DFT results

r2SCAN gives PdSi (Pnma) (MnP-type cell with c > a > b, [010] shear loading on (101), otherwise stress-free) a small-strain shear modulus of 84 GPa.